Simulation summary

rhombohedral KNbO3 (R3m), ion: O, by: vacancy, directions: 3 / r²SCAN (on a learned potential's structures, which DFT didn't relax again where its forces were small, with any size correction from that potential's own relaxations) / migration barrier E<sub>m</sub> for 3D O diffusion by the vacancy mechanism 0.75 eV
Ba<sub>4</sub>Cu<sub>3</sub>O<sub>7</sub> (No. 217), ion: O, by: vacancy, directions: 3 / r²SCAN+U (on a learned potential's structures, which DFT didn't relax again where its forces were small, with any size correction from that potential's own relaxations) (remark: here with no correction for the supercell's size) / migration barrier E<sub>m</sub> for 3D O diffusion by the vacancy mechanism 0.52 eV
cubic perovskite KUO<sub>3</sub> / r²SCAN (on a learned potential's structures, which DFT didn't relax again where its forces were small, with any size correction from that potential's own relaxations) / migration barrier E<sub>m</sub> for 3D O diffusion by the vacancy mechanism 0.93 eV
EuTiO3 (Pm-3m) / r²SCAN (on a learned potential's structures, which DFT didn't relax again where its forces were small, with any size correction from that potential's own relaxations) / migration barrier E<sub>m</sub> for 3D O diffusion by the vacancy mechanism 0.74 eV
LuY<sub>3</sub>Ti<sub>4</sub>O<sub>14</sub> (No. 166), ion: O, by: vacancy, directions: 3 / r²SCAN (on a learned potential's structures, which DFT didn't relax again where its forces were small, with any size correction from that potential's own relaxations) / migration barrier E<sub>m</sub> for 3D O diffusion by the vacancy mechanism 0.69 eV
Zn<sub>3</sub>Be<sub>13</sub>O<sub>16</sub> (No. 217), ion: O, by: vacancy, directions: 3 / r²SCAN (on a learned potential's structures, which DFT didn't relax again where its forces were small, with any size correction from that potential's own relaxations) / migration barrier E<sub>m</sub> for 3D O diffusion by the vacancy mechanism 0.83 eV
rhombohedral perovskite LaGaO<sub>3</sub>, ion: O, by: vacancy, directions: 3 / r²SCAN (on a learned potential's structures, which DFT didn't relax again where its forces were small, with any size correction from that potential's own relaxations) (remark: here with no correction for the supercell's size) / migration barrier E<sub>m</sub> for 3D O diffusion by the vacancy mechanism 0.43 eV
calcium ferrite-type CaAl<sub>2</sub>O<sub>4</sub>, ion: O, by: vacancy, directions: 3 / r²SCAN (on a learned potential's structures, which DFT didn't relax again where its forces were small, with any size correction from that potential's own relaxations) / migration barrier E<sub>m</sub> for 3D O diffusion by the vacancy mechanism 1.43 eV